We ran B2GP-PLYP-D3(BJ)//ωB97X-D3(BJ) on the formation of the B(OH)⁺/Cl⁻ ion pair in electron collisions with free BCl(OH) molecules (remark: not checked against measurements) and found that its 0 K thermochemical threshold energy is 9.18 eV.
We ran transition-state theory on rev-vdW-DF2//r2SCAN+rVV10 on the reaction O-H* + HfI4 → O-HfI3* + HI at a full inhibitor layer of butanethiol (bound by BuSH + OH* → C4H9S* + H2O; 3.3 per nm²), less one molecule per cell, on a-HfO$_{2}$ with an OH site density of 6.7 sites/nm² (cell footprint 1.19 nm², gas pressure set to 10 Pa) (remark: not checked against measurements; an unconfirmed saddle; one patch of a glass that a learned potential made; the separated products may be too high; with estimated vibrations) and found that its log₁₀ of the net reaction rate per surface site (s⁻¹) at 150 °C, side reactions ignored is 3.9, its log₁₀ of the net reaction rate per surface site (s⁻¹) at 250 °C, side reactions ignored is 3.8 and its log₁₀ of the net reaction rate per surface site (s⁻¹) at 350 °C, side reactions ignored is 3.3.
When perovskite CaTiO3 with 1 La for Ca and 1 N for O in 8 formula units (lowest arrangement found, stress-free, space group P1, pseudocubic axes a ≤ b ≤ c) is calculated with PBEsol on r2SCAN+rVV10 geometries (remark: not checked against measurements), the average calcium Born charge along a is 2.45 e, the mean Born effective charge Z*$_{bb}$ of Ca is 2.45 e, the average dynamical effective charge of calcium in the c direction is 2.47 e, the average lanthanum Born charge along a is 4.09 e, the mean Born effective charge Z*$_{bb}$ of La is 4.37 e and the average dynamical effective charge of lanthanum in the c direction is 4.06 e.
We ran r2SCAN with semicore states on an O atom (bonded to 1 Ga and 2 Zn at 1.81 to 1.94 Å) in amorphous GaZnO_x (Ga/Zn = 2/1) (defect-free, melt-quenched sample 1) (remark: such values missed their lab check; a learned potential made the glass) and found that its electric quadrupole coupling constant C_Q of the O-17 nucleus is 5.13 MHz.
We ran r2SCAN on Si on Zn's site with added H near the interface of amorphous HfO2 on amorphous InGaZn4O7 (2.3 Å into the amorphous InGaZn4O7 from interface 1) (remark: one site in one model; shallow levels aren't counted) and found that its lowest-formation-energy charge state across the whole amorphous InGaZn$_{4}$O$_{7}$ band gap is 3 e.
When the splitting of the Si–N linkage of Si(OSiH$_{3}$)$_{2}$(OH)-NHSiH$_{3}$ (a molecular model of silicon oxynitride) by the F⁻ anion in aqueous media (3 extra explicit H2O, [etchant] = 1 M, associative pathway) is calculated with ωB97M-V/SMD//B3LYP-D4 (remark: this method missed its lab check; ωB97M-V's Si-N barriers are far below those from measured etch rates), the effective activation Gibbs energy at 25 °C (maximum rise above the lowest preceding minimum, reactants included) is 66.0 kJ/mol, the log10 of the per-bond transition state theory rate in s⁻¹ at 25 °C in 1 M etchant is 1.2 and the log_10 of the per-bond second-order Eyring rate constant (M⁻¹ s⁻¹) at 25 °C in the dilute limit is 1.2.
We ran PBEsol ΔSCF on r2SCAN+rVV10 geometries on a C atom (bonded to 3 H and In; one of 3 alike) of intact adsorbed InMe3 on (101) surface of α-cristobalite SiO$_{2}$ bearing 2.4 trimethylsiloxy and 2.4 OH groups per square nanometer (areal coverage of 0.61 per square nanometer) (remark: its lab check passed, but had no case like this; one of several forms of this termination) and found that its C 1s XPS peak position on a binding-energy scale zeroed at the adsorbate-free surface's vacuum level and calibrated with one measured line is 287.98 eV.
When the band of the symmetric N-H stretch of weakly hydrogen-bonded NH2 bonded to Si (the higher in wavenumber of 2 such; 3 modes per cell) at the reacting site after the step N-H* + MoCl5 → N-MoCl4* + HCl on β-Si3N4(0001) with 6.0 NH2 and 6.0 NH per nm² (1.5 nm² cell) is calculated with PBEsol (remark: the product may have lower forms), the average interatomic distance in the bonds that stretch is 1.022 angstrom.